DFT results

## Pt11Al5 (#10)
vdW-DF2 results
density of states within about 0.4 eV of the Fermi level: 0.364 states/eV per atom

## Ti4SiC2Sb (#187), point defect Sb_Ti⁰ (site 1 of 2), 32-atom cell, μi = μi(pure element)
LAK results
remark: doubtful: it includes the strain energy of another functional's geometry
defect formation energy: 5.75 eV

## CoRuPt2Ni6Al6 (#44)
SOGGA results
energy of formation: -0.53 eV per atom

## SrHg2In2 (#139), point defect Cd_In, substitution level 1/10
GGA-PBEsol results
density of states within about 0.4 eV of the Fermi level: 0.394 states/eV per atom

## Ca5Mg4Y (P4/mmm)
PET-OMat-S (machine-learned potential) results
lowest optical phonon at the zone centre (negative if imaginary): 47.84 cm⁻¹

## MgHgTe2(110) surface (#122), 11.4 Å thick film
HISS results
electron affinity: 3.68 eV

## Rb2CdPb (Cmcm)
TPSS results
remark: doubtful: it includes the strain energy of another functional's geometry
energy of formation: -0.11 eV per atom

## RbNbAsO5Cl (P4/nmm), Ta substituting for Nb, 1 in 4
HLE17 results
calculated widest gap near the Fermi level: 3.195 eV
calculated gap between filled and empty levels: 3.195 eV

## zinc tungstate (#13), point defect Lu_W, substitution level 1/4
r²SCAN results
net spin moment of the cell: 3 μB
largest spin moment on one atom: 0.763 μB

## Hf3Ta4NbC8 (#8)
HISS results
density of states within about 0.4 eV of the Fermi level: 0.219 states/eV per atom

## La3RhAg2In3 (P31m), neutral Ag vacancy, 27-atom cell, from the pure elements
r²SCAN results
defect formation energy: 0.86 eV

## AgZn7Ga4 (#164), point defect V_Zn⁰ (site 1 of 4), supercell size: 48 atoms
r²SCAN results
density of states within about 0.4 eV of the Fermi level: 0.305 states/eV per atom